Simulation summary

Within DFT-r2SCAN, hexagonal AuNi2Sn (P-6m2) (lattice parameters set to AuCu2Sn values) is found to have a D(E) averaged from about 0.2 eV below to about 0.2 eV above EF of 0.572 states/eV per atom and an average electron speed at the Fermi level of 4.324 10⁵ m/s.
tetragonal Sr2ZrTiO6 (I4/m) (pressurized to 6 GPa) was studied in CHGNet 0.3.0 (machine-learned potential), where its V/N equals 13 Å³/atom.
Within SevenNet-l3i5 (machine-learned potential), hexagonal W2SbP2 (P63/mmc) (remark: doubtful: it includes the strain energy of another functional's geometry) is found to have a ΔHf of 0.1 eV/atom.
trigonal ZnAl2SnO6 (P-3m1) (biaxially strained by +2% in the (0001) plane, cell otherwise fixed) was studied in SevenNet-l3i5+D3(BJ) (machine-learned potential), where its lowest zone-center optical phonon frequency (negative if imaginary) equals 47.83 cm⁻¹.